When hexagonal La4Al3 (space group P6/mmm, #191) is calculated with PBEsol, the modulus of rigidity is 27 GPa and the E-modulus is 68 GPa. When rhombohedral NaIn2N2 (space group R-3m, #166) is calculated with r2SCAN+rVV10, the modulus of rigidity is 37 GPa and the E-modulus is 95 GPa. When Cr5C4N (space group Amm2) is calculated with r2SCAN, the modulus of rigidity is 284 GPa and the E-modulus is 677 GPa. When Cu11V6O26 (space group P-1) is calculated with r2SCAN+U, the modulus of rigidity is 43 GPa and the E-modulus is 110 GPa. When hexagonal ScMo2C3 (space group P6_3/mmc, #194) is calculated with r2SCAN, the modulus of rigidity is 175 GPa and the E-modulus is 437 GPa. We ran r2SCAN on TcOsGa2AlGe (space group C2) and found that its modulus of rigidity is 113 GPa and its E-modulus is 284 GPa. When Ca2Si5N8 (space group Cc) is calculated with r2SCAN, the modulus of rigidity is 97 GPa and the E-modulus is 246 GPa. We ran r2SCAN on tetragonal Sr4Bi2O (space group I4/mmm, #139) and found that its modulus of rigidity is 29 GPa and its E-modulus is 70 GPa. When cubic Ni3MnO4 (space group Pm-3m, #221) is calculated with r2SCAN+U, the modulus of rigidity is 94 GPa and the E-modulus is 243 GPa. When orthorhombic Na2LiMnF5 (space group Ima2, #46) is calculated with r2SCAN+U, the modulus of rigidity is 21 GPa and the E-modulus is 55 GPa. When tetragonal SnGe4Si3 (space group I-42m, #121) is calculated with r2SCAN, the modulus of rigidity is 55 GPa and the E-modulus is 133 GPa. When trigonal Sb4As2Te3 (space group P-3m1, #164) is calculated with r2SCAN+D4, the modulus of rigidity is 23 GPa and the E-modulus is 57 GPa.